hydrogenated amorphous Si network (H₁₂Si₁₀₈) in which 10% of the atoms are H, reaction Si-Si + H2 → Si-H + H-Si of one molecule with one Si-Si bond, at one 2.37 Å bond picked for a low transition state, with the attacked Si bonded to 4 Si, and the leaving Si to 4 Si at angles of 84°, 121° and 131° to the bond
functional: r2SCAN on r2SCAN+rVV10 geometries
remark: barely checked against measurements; a learned potential made the glass; other bonds change too; probably about 0.2 eV too low, to judge by coupled cluster on molecules; the highest of 2 saddles; a higher saddle may lie on the way
activation barrier ΔE‡ referenced to the molecule's most stable precursor state at the bond: 0.83 eV

adsorbed Sb cluster of size n = 2 on W(110), lowest flat-lying form
functional: r2SCAN+rVV10
shortest Sb-Sb bond length in the cluster: 3.12 Å
shortest distance to a surface W atom: 2.70 Å
net Bader charge of the cluster: -0.52 e
sum of the Hirshfeld spin moments of the cluster atoms: 0.0 μ_B
cluster–substrate binding energy excluding the relaxation of the detached cluster (positive = bound): 7.97 eV